{"formula": "Rh₃Li₂NaTe₆", "sg": "#148", "xc": "TPSS", "remark": "doubtful: it includes the strain energy of another functional's geometry", "formation energy from the elements [eV per atom]": -0.57}
{"formula": "Zr₅HfC₃N₃", "sg": "#8", "xc": "PBEsol", "formation energy from the elements [eV per atom]": -1.34}
{"formula": "Ni₃O", "sg": "#182", "xc": "LDA", "remark": "doubtful", "formation energy from the elements [eV per atom]": -0.21}
{"formula": "titanium nickelide (TiNi)", "sg": "#166", "xc": "PET-OMat-S (machine-learned potential)", "remark": "doubtful: it relaxed to a cell whose proportions differ from the given one's by over 8%", "formation energy from the elements [eV per atom]": -0.12, "measured": "TiNi (B2, Pm-3m): formation enthalpy -67 kJ/mol, or -0.347 eV/atom"}
{"formula": "Zn2GaAl", "sg": "C2/m", "xc": "HSE06", "remark": "doubtful: it relaxed to a cell whose proportions differ from the given one's by over 8%", "formation energy from the elements [eV per atom]": 0.04}
{"formula": "Sc₅Sb₃S", "sg": "#193", "xc": "PET-OMAD-S (machine-learned potential)", "formation energy from the elements [eV per atom]": -1.24}
{"formula": "NaRbFrSb", "sg": "#164", "xc": "r2SCAN", "formation energy from the elements [eV per atom]": -0.53}
{"formula": "MnFe8Co3Pd4", "sg": "P4mm", "xc": "PET-OMat-S (machine-learned potential)", "formation energy from the elements [eV per atom]": 0.00}